At the r2SCAN ΔSCF on HSE06 geometries level, an O atom (bonded to 1 H at 0.99 Å, 2 Zn at 2.00 to 2.09 Å and 1 In at 2.21 Å; bonded to the added H; 3.4 Å into the amorphous InGaZnO4 from the interface) at interstitial H (charge +1; 2.5 Å into the amorphous InGaZnO4 from the interface) in a stack of amorphous SiO2 on amorphous InGaZnO4 (remark: atoms' shifts narrowly missed their lab check; one small model of the interface) shows an O 1s binding energy shift relative to the average inside the defect-free amorphous InGaZnO4 of 1.67 eV. At the HSE06 level, Si at the Hf position paired with Mg at the Hf position in ferroelectric orthorhombic HfO2 (charge -1, spin 1/2, about C1 symmetry, nucleus: Mg with 6 O at 2.03 to 2.40 Å, part of the defect, 2.84 Å from the atom with the most spin) (remark: this charge is never the stable one; the electron may be partly the host's own; the isotropic part lacks core polarization) shows a ²⁵Mg Fermi contact term a_iso of 0.54 MHz and an anisotropic ²⁵Mg hyperfine coupling constant b (A∥ = a + 2b) of -0.16 MHz. According to r2SCAN-D4//ωB97X-D3(BJ), the post-abstraction complex for Zn(CH3)2 + NH2 → Zn(CH2)(CH3) + NH3 (gas phase) (S = 1/2) (remark: not checked against measurements) has a 298 K enthalpy referenced to the isolated reactants of -65.3 kJ/mol. According to binary-encounter-Bethe (BEB) theory on G0W0 levels//ωB97X-D3(BJ), gaseous In(SiMe3)Cl2 (name: dichloro(trimethylsilyl)indium) (remark: not checked against measurements) has a σ_ion (total, electron impact, 70 eV) of 24.0 Å², a σ_ion (total, electron impact, 100 eV) of 23.0 Å², a σ_ion (total, electron impact, 200 eV) of 18.0 Å², a σ_ion (total, electron impact, 500 eV) of 10.5 Å² and a σ_ion (total, electron impact, 1000 eV) of 6.36 Å². At the harmonic transition-state theory on rev-vdW-DF2 level, the reaction HCl* → Cl* + H* on Al/Ru-terminated RuAl(110) (remark: this method missed its lab check on barriers; the saddle is mainly another motion than the bond's breaking) shows a log10 of the forward rate coefficient in s⁻¹ at 200 °C of 12.9, a log10 of the forward rate coefficient in s⁻¹ at 300 °C of 12.9, a log10 of the forward rate coefficient in s⁻¹ at 400 °C of 12.9, a log₁₀(k_−1/s⁻¹), reverse step, per site with θ = 1 for each reacting adsorbate, T = 300 °C of -0.6 and a log10 of the reaction probability per gas-surface collision at 300 °C of 0.0. At the HISS level, a missing N atom paired with Si at the Al position in AlN (aluminum nitride) (spin-polarized, total moment 1 μB at charge state -1 and 0 μB at charge state -2, not the lowest-energy structure but a metastable one at charge state -2) (remark: one charge is never the lowest (negative U); such values missed their lab check) shows an emission bandwidth at 0 K for hole capture by a center of charge -2 of 0.55 eV. According to r2SCAN-D4/SMD//B3LYP-D4, aqueous Si-O bond scission in Si(CH3)2(OH)-OSiH3 (low-k OSG cluster model) by 2 HF (reactants plus 3 explicit H2O, preformed etchant complex conc. 1 M, associative mechanism) (remark: this method missed its lab check) has a Gibbs free energy of the reactant complex relative to the separated reactants at 25 °C of 20.0 kJ/mol, a Gibbs free energy of the first transition state (Si-F bond formation and 4 H transfers) relative to the separated reactants at 25 °C of 71.7 kJ/mol, a ΔG(separated reactants → intermediate adduct) at 25 °C of 54.1 kJ/mol, a Gibbs energy change from the separated reactants to transition state 2 (Si–O bond scission accompanied by 2 hydrogen transfers) at 25 °C of 69.3 kJ/mol and a product-complex free energy at 25 °C, referenced to the free reactants of 8.9 kJ/mol. According to r2SCAN ΔSCF, an O atom (neighbours Zn at 1.94 Å (which has 4 O), Zn at 2.04 Å (4 O), Zn at 2.05 Å (5 O), In at 2.06 Å (5 O)) in amorphous In-Zn oxide (In:Zn = 1:5) (defect-free, quenched sample 4) (remark: not checked against measurements; a learned potential made the glass) has a core-electron binding energy shift ΔCEBE of O 1s from the O mean in the defect-free film of 0.06 eV.